When anatase TiO2 with 2 Y for Ti and 1 W for Ti in 8 formula units (lowest arrangement found, stress-free, space group P1, the ideal anatase cell's axes a ≤ b, single domain at 0 K and fixed strain) is calculated with r2SCAN+rVV10 with its own Born charges and ε∞ (remark: this method missed its lab check; the anatase cell is partly reconstructed; functionals disagree over twofold along one direction), the static κ along the a axis is 29.6, the static relative permittivity along the b axis is 36.7 and the static εr along c is 16.2.